Simulation summary

Calculations on Fe$_{\mathrm{Al}}$ in B3 AlAs (lowest formation energy configuration for each q) with DD-r²SCAN (remark: not checked against measurements) yield a transition level above valence band (0/-1) of 1.11 eV, a pressure coefficient of the transition level's height above the valence band (0/-1) of 13 meV/GPa and a pressure coefficient of the transition level's depth below the conduction band (0/-1) of -31 meV/GPa.
With r²SCAN on r²SCAN+rVV10 geometries, we obtain for a C atom (in C6H18MoN3; bonded to 3 H and N; one of 6 alike) of the adsorbed product of the step O-H* + Mo(NMe2)4 → O-Mo(NMe2)3* + HNMe2 on (101) surface of α-cristobalite SiO$_{2}$ with a single-silanol density of 4.9 nm⁻² (at a coverage of 0.61/nm²) (remark: the product may have lower forms) a Bader charge of C (ground state) of 0.39 e, a Bader charge of C (with the core hole, counting its charge) of -0.75 e, an adsorbate's gain of Bader electrons with the core hole (which overstates the charge transfer) of 0.10 and a range of the initial-state C 1s shifts over the like atoms (highest less lowest) of 0.24 eV.
With r²SCAN+rVV10, we obtain for the reaction O-H* + YCp3 → O-Y(C5H5)2* + CpH (first ligand exchange) on hydroxylated bixbyite Y2O3(111), with 3.1 bridging OH per nm² (1.94 nm² cell) a zero-point correction to the activation barrier (from the adsorbed state) of -0.13 eV, a zero-point correction to the transition-state energy (relative to the separated reactants) of -0.13 eV, a zero-point correction to the adsorption energy before reaction of 0.00 eV and a zero-point correction to the reaction energy (from the separated reactants to the separated products) of -0.05 eV.
With PBEsol ΔSCF on HSE06 geometries, we obtain for a Si atom (bonded to 3 O at 1.61 to 1.63 Å and 1 Si at 2.49 Å; 1.4 Å from the defect's centre; 4.6 Å into the amorphous SiO2 from the interface) at an O vacancy (charge 0; 3.9 Å into the amorphous SiO2 from the interface) in a stack of SiO$_{2}$/4H-SiC(11$\bar{2}$0) (remark: atoms' shifts narrowly missed their lab check; one small model of the interface; the frozen core made Si's shifts 12% too large in test molecules; includes this model's interface dipole) a core-level Si 2p binding-energy shift (relative to the mean line inside the 4H-SiC without the defect) of 1.80 eV, an initial-state part of the Si 2p shift (relative to the mean line inside the 4H-SiC without the defect) of 0.70 eV and a final-state (screening) part of the Si 2p shift (relative to the mean line inside the 4H-SiC without the defect) of 1.10 eV.
Calculations on the recoil ejection of WO from the surface of W(110), with half a layer of O in threefold hollows (2×1) (kick along the outward normal to the group WO as a whole with ligands that it shared with its neighbours, which has 10 W-W and 2 O-W bonds to the surface and whose W lies 1.20 Å below the highest atom, 1.13 nm² cell at 0 K, one trajectory after a recoil of 10.74 eV, the departing fragment being the kicked atoms with any ligands that hung on them, less any that have broken away) with r²SCAN molecular dynamics yield a rise of the departing fragment (at 16.56 fs) of 0.52 Å, a rise of the departing fragment (at 34.41 fs) of 1.01 Å, a rise of the departing fragment (at 58.41 fs) of 1.56 Å, a rise of the departing fragment (at 82.41 fs) of 2.01 Å, a rise of the departing fragment (at 112.41 fs) of 2.52 Å and a rise of the departing fragment (at 151.41 fs) of 3.01 Å.
Calculations on the N$_{\mathrm{O}}$-F$_{\mathrm{O}}$ complex in ferroelectric orthorhombic HfO$_{2}$ (charge -1, spin 1/2, on the O site with 3 Hf at a mean 2.10 Å and the O site with 4 Hf at a mean 2.18 Å, about C1 symmetry, nucleus: Hf with 6 O at 2.07 to 2.42 Å and 1 F at 2.15 Å, with the most spin) with DD-PBE0 on HSE06 geometries (remark: this charge is never the stable one; the electron may be partly the host's own) yield a net spin on the atom (in its Voronoi cell) of 0.263 electrons.
Calculations on the reaction Ir(EtCp)(CO)2* → Ir(EtCp)(CO)* + CO* on Ir(111) precovered with 7.4 O per nm² (1.61 nm² cell) with RPBE//rev-vdW-DF2 (remark: the saddle has no imaginary mode on a rigid slab; the reactant is unbound in this method, so this means little) yield an activation barrier from the adsorbed reactant of 0.42 eV.
Calculations on the reaction La(OCH3)2* + Cl* + CH3OH(g) → La(OCH3)3* + HCl(g) at a top La atom (originally bonded to 8 Cl) on LaCl3(10-10) (1.96 nm² cell) with RPBE//r²SCAN+rVV10 (remark: not checked against measurements; a state may be metastable) yield a reaction energy of the ligand's uptake of 0.78 eV.
Calculations on the band of the Si-H stretch of SiH2 bonded to N and O (the higher in wavenumber of 2 such; one mode per cell) at the reacting site before the step O-H* + O-SiH2(NEt2)* → (O)2SiH2* + HNEt2 (earlier: SiH2(NEt2)2 binds at O-H and loses NEt2 as HNEt2) on a-InGaZnO$_{4}$ terminated by OH at an areal density of 6.9 nm⁻² (cell area 1.2 nm²) with r²SCAN+rVV10 (remark: such values missed their lab check in r2SCAN+rVV10; one small patch, and a learned potential made the glass) yield a harmonic wavenumber of 2195 cm-1, an anharmonic wavenumber (Morse estimate) of 2117 cm-1 and a harmonic wavenumber with D in place of H of 1579 cm-1.
Calculations on a Ga atom (with a share of the trapped electrons; neighbours O at 1.92, 1.94 and 1.97 Å; nearest metal Ga at 2.48 Å; 1.56 Å from the defect) at an O vacancy with one H 2.9 Å away (charge -1; as H on metal; the missing O was bonded to 3 Ga; the metals nearest to the vacant site are Ga at 1.6 Å, Ga at 1.6 Å, Ga at 2.1 Å, Ga at 3.4 Å and Ga at 3.4 Å) in amorphous ternary oxide containing gallium and zinc in a mole ratio of 5 to 1 with LAK ΔSCF on r²SCAN geometries (remark: not checked against measurements; a learned potential made the glass; metals trap two of the electrons; without the cell's charged background, about 0.2 eV higher per unit of positive charge) yield a core-level Ga 2p binding-energy shift (relative to its element's mean in the defect-free film) of -0.58 eV.
Calculations on a Ga atom (bonded to 4 O; 3.58 Å from the defect) at an O vacancy (charge +2; the missing O was bonded to 2 In and 1 Ga; nearest metals In at 2.1 Å, In at 2.7 Å, Ga at 3.0 Å, Ga at 3.0 Å and Ga at 3.2 Å) in amorphous In-Ga oxide (In:Ga = 1:1) with LAK on r²SCAN geometries (remark: such values missed their lab check; a learned potential made the glass; includes a lasting rearrangement of the glass) yield a quadrupole coupling C_Q of ⁷¹Ga of -16.5 MHz.
Calculations on the reaction Fe(acac)2* + F* + Sn(acac)2(g) → Fe(acac)3* + SnF(acac)(g) at a top Fe atom (originally bonded to 5 F) on FeF$_{3}$(01$\bar{1}$2) slab at its fivefold-coordinated site (1.33 nm² surface cell) with ωB97M-V//r²SCAN+rVV10 (remark: not checked against measurements; a state may be metastable; crowded by its periodic images) yield a reaction energy of the ligand's uptake of 0.72 eV.
With LDA on r²SCAN+rVV10 geometries, we obtain for the TiN/o-ZrO$_{2}$/TiN stack in short circuit ((001)-oriented Pca2_1 film, Ti-terminated (111) electrodes) (8 cation planes thick, rock-salt TiN strained to fit the film, abrupt single-domain model, polarization counted from cubic fluorite, with 1/2 F added for each outermost cation at its top interface, polarized toward the top interface) (remark: the same calculation in HSE06 missed its lab check) an electron barrier (interface that the polarization points away from) of 0.70 eV, an electron barrier (interface that the polarization points toward) of 0.69 eV, a hole barrier (interface that the polarization points away from) of 3.13 eV and a hole barrier (interface that the polarization points toward) of 3.14 eV.
Calculations on intact adsorbed Zr(NEtMe)4 on Al$_{2}$O$_{3}$ (amorphous, 7.2 surface OH per nm²) (at a coverage of 0.45/nm²) with r²SCAN on r²SCAN+rVV10 geometries (remark: one small patch, and a learned potential made the glass; the surface is metastable, as it has a lower form; at best metastable, as a reacted form is lower; a bond of the surface opens) yield a shift of the vacuum level by the adsorbate (relative to the adsorbate-free surface) of -0.50 eV.
With PBEsol on HSE06 geometries, we obtain for Cr$_{\mathrm{Al}}$ in wurtzite AlN in P6$_{3}$mc, #186 (charge -1, spin 2, about C3v symmetry, nucleus: Cr with 4 N at 2.03 to 2.07 Å, part of the defect and with the most spin) (remark: not checked against measurements) a quadrupole coupling eQVzz/h of ⁵³Cr of -43.7 MHz.
With transition-state theory on r²SCAN+rVV10, we obtain for one He atom in SnO$_{2}$ with an amorphous structure (remark: not checked against measurements; a learned potential made the glass; uncertain by an order of magnitude or more; a real film may be far more permeable) a log10 of the permeability in mol/(m s Pa) (dilute gas, 25 °C, median over 5 cells) of -42.3, a log10 of the permeability in mol/(m s Pa) (dilute gas, 200 °C, median over 5 cells) of -31.5 and a log10 of the permeability in mol/(m s Pa) (dilute gas, 400 °C, median over 5 cells) of -26.1.
Calculations on NiCp(NO) adsorbed on Al/Ni-terminated NiAl(110) precovered with 22.4 Ni per nm² (surface cell area 0.94 nm²) with rev-vdW-DF2 (remark: the surface itself rearranges; the layer rearranges into a higher form than its reference, and a lower one may exist; an adsorbed state may be short-lived) yield a net Bader charge on the adsorbate of -0.45 e, a work function change on adsorption of -0.88 eV and a highest harmonic wavenumber of the adsorbate of 3103 cm-1.
Calculations on Zr on Si's site in TiSi2 in Cmcm (the lowest of the inequivalent sites) with RPBE on r²SCAN geometries (remark: not checked against measurements) yield a solution energy (against bulk Zr and bulk Si) of 0.91 eV.
With DD-r²SCAN, we obtain for Se on O's site in wurtzite ZnO in P63mc (net spin 1 μB at charge +1 and 0 μB at charge 0) (remark: the carrier changes its orbital on the way; from an extrapolated curve; such barriers missed their lab check, and real ones can be far lower) a classical capture barrier from the configuration-coordinate curves (hole capture at charge 0) of 0.01 eV.
With r²SCAN+rVV10, we obtain for the band of the Si-H stretch of SiH bonded to three Si (2 modes per cell) beside the reacting site before the step SiH2Cl2(g) → SiHCl2* + H* (at two bonded surface atoms (bare Si and bare Si)) on otherwise H-passivated (110) surface of Si (cell area 1.3 nm²) a harmonic wavenumber (intensity-weighted mean) of 2138 cm-1, an anharmonic wavenumber (Morse estimate) of 2058 cm-1 and a harmonic wavenumber with D in place of H of 1537 cm-1.
With r²SCAN+rVV10, we obtain for perovskite (SrTiO$_{3}$)_8 containing 2 Sr-site Ba and 2 Ti-site Hf (single SQS cell, no applied stress, Cc space group) (remark: not checked against measurements) a mean bond length of Ba of 2.828 Å, a shortest bond of Ba of 2.699 Å, an effective coordination number of Ba of 11.3, a largest displacement of Ba from its ideal site of 0.11 Å, a mean bond length of Sr of 2.743 Å and a shortest bond of Sr of 2.543 Å.
Calculations on an H atom (neighbours Zn at 1.59 Å (which has 3 O), In at 2.19 Å (5 O); nearest O at 2.51 and 2.69 Å) at an O vacancy holding two H (charge 0; as two H on metals; the missing O was bonded to 1 Ga and 3 Zn; nearest metals Zn at 1.9 Å, Zn at 2.0 Å, Zn at 2.5 Å, Ga at 3.2 Å and Zn at 3.3 Å) in amorphous In-Ga-Zn oxide (In:Ga:Zn = 2:1:3) with HSE06 on r²SCAN geometries (remark: such values missed their lab check, which had only other elements; a learned potential made the glass) yield a quadrupole coupling C_Q of ²H of 0.057 MHz and a field-gradient asymmetry η of 0.30.
Calculations on the breaking of the Si–O bond of Si(CH$_{3}$)$_{2}$–O by the HF$_{2}$⁻ ion in aqueous solution, in the Si(CH$_{3}$)$_{2}$O(SiH$_{2}$O)$_{3}$ ring representing a low-k organosilicate (associative pathway, 3 additional explicit waters, etchant concentration 1 mol/L) with B3LYP-D4/C-PCM (remark: this method missed its lab check) yield a Gibbs energy rise at 25 °C (between the two points that set ωB97M-V's barrier) of 82.9 kJ/mol.
Calculations on antipolar orthorhombic (Pbca) Hf0.5Zr0.5O2 with Ce on 12.5% of the cation sites (clamped to the polar phase's (111) plane at 0% biaxial strain, in its own lowest orientation, one quasi-random Hf14Zr14Ce4O64 cell) with HSE06 on r²SCAN+rVV10 geometries (remark: not checked against measurements) yield an energy relative to the polar Pca21 film of -0.2 meV per formula unit.
Calculations on the etch step CF3I(g) → CF3 (on 1 Ga) + I (on 1 Ga), where the CF3 is held only through its F, with no bond from its C to the surface (CF3I breaking its C-I bond) on clean GaN(10$\bar{1}$0) (0.99 nm² surface cell) with r²SCAN+rVV10 (remark: not checked against measurements) yield an adsorption energy before reaction (negative if bound) of -1.00 eV.
With r²SCAN+rVV10, we obtain for Ge(110), with one H on each top Ge atom, after replacing 0.7 H per nm² by Br (1.36 nm² cell) a mean Bader charge before the modification (surface Ge bonded to 1 Br of the added atoms) of 0.31 e, a mean Bader charge after the modification (surface Ge bonded to 1 Br of the added atoms) of 0.35 e, a mean length of the intact back bonds to Ge before the modification (surface Ge bonded to 1 Br of the added atoms) of 2.433 Å and a mean length of the intact back bonds to Ge after the modification (surface Ge bonded to 1 Br of the added atoms) of 2.435 Å.
Calculations on a wurtzite Al$_{0.67}$Sc$_{0.33}$N(0001) thin-film capacitor with its top and bottom W(110) electrodes shorted together (8 cation planes thick, ordered alloy with zigzag chains of the rarer cation, bcc W strained to fit the film, abrupt single-domain model, with 1 N added for each outermost cation at its top interface) with LDA on r²SCAN+rVV10 geometries (remark: not checked against measurements; an electrode reconstructed) yield a difference between the polarities in the two interfaces' mean electron barrier (polarized up minus down) of -0.30 eV and an energy difference between the polarities (polarized up minus down) of -2.48 J/m².
Calculations on the C-for-Si substitution in the near-interface region of the Al$_{2}$O$_{3}$/4H-SiC(0001) stack (SiC side of interface 2 between C-face 4H-SiC(000$\bar{1}$) and Al$_{2}$O$_{3}$, depth 0.6 Å, site with bonds to 4 C) with hybrid DFT (HSE06) (remark: one site in one model) yield a net spin moment (charge state +1) of 1 μB, a length of the C atom's shortest bond, to C (charge state +1) of 1.320 Å, an intrinsic atomic orbital (IAO) charge of the C atom (charge state +1) of -0.09 e and a largest Hirshfeld spin of one atom, on C (charge state +1) of 0.47 μB.
With DFT (PBEsol), we obtain for perovskite (SrTiO$_{3}$)_8 containing 6 Sr-site Ba and 6 Ti-site Hf (stress-free monoclinic Cm structure, one SQS configuration) (remark: not checked against measurements) a lowest zone-center optical phonon (40-atom cell, no LO-TO splitting) of 55 cm-1 and a highest zone-center optical phonon (40-atom cell, no LO-TO splitting) of 829 cm-1.
With DFT (r2SCAN), we obtain for an O atom (bonded to 3 In and 1 Ga at 1.99 to 2.20 Å) in amorphous ternary oxide containing indium and gallium in a mole ratio of 3 to 1 (melt-quench model no. 8, without defects) (remark: such values missed their lab check; a learned potential made the glass) a quadrupole coupling C_Q of ¹⁷O of 2.81 MHz and a field-gradient asymmetry η of 0.62.
Calculations on an N atom (in C11H22HfN3; bonded to 2 C and Hf) of reacted HfCp(NMe2)3 (split into C11H22HfN3 (on N and Si) and H (on N)) on β-Si$_{3}$N$_{4}$ (0001) surface without adsorbates (at a coverage of 0.67/nm²) with HSE06 ΔSCF on r²SCAN+rVV10 geometries (remark: its lab check passed, but had no case like this; the surface is metastable, as it has a lower form; other products may be lower) yield a core-level N 1s binding energy (from the vacuum level of the adsorbate-free surface, calibrated to one measured line) of 403.93 eV and a core-level N 1s binding-energy shift (relative to the substrate's own line) of 1.27 eV.
Calculations on CF$_{3}$C(O)O* → CF$_{2}$C(O)O* + F* on Rh(100) with harmonic transition-state theory on r²SCAN+rVV10//rev-vdW-DF2 (remark: the same calculation in rev-vdW-DF2 missed its lab check on barriers) yield a log10 of the forward rate constant in s⁻¹ (200 °C) of 0.8, a log10 of the forward rate constant in s⁻¹ (300 °C) of 2.9, a log10 of the forward rate constant in s⁻¹ (400 °C) of 4.4 and a log10 of the backward rate constant in s⁻¹ (300 °C, per site at unit coverages) of -1.4.